Calculated properties

Compound	Case	Functional	Wavenumber ν̃ of the lowest of three localised hydrogen vibrations in a static lattice [cm^-1]	H local vibrational mode (LVM) frequency, middle of three, host frozen [cm^-1]	H vib. freq. (fixed host, max. of 3 modes) [cm^-1]
H at a subsurface interstitial site of Rh(100)	1.7 H atoms/nm², most stable site 2.15 to 4.3 Å deep	rev-vdW-DF2	597	627	635
H at a subsurface interstitial site of Ir(111)	the most weakly bound atom of an adsorbed layer of 15.5 H atoms/nm² (9 per cell), with the others left on the surface, most stable site 2.15 to 4.3 Å deep	rev-vdW-DF2	388	415	542
subsurface interstitial H in stepped Mo(321)	1.8 H atoms/nm², most stable site 2.15 to 4.3 Å deep	rev-vdW-DF2	1025	1455	1497
subsurface interstitial H under the Si-terminated CoSi2(111) surface	2.0 H atoms/nm², most stable site up to 2.58 Å deep	rev-vdW-DF2	608	812	1892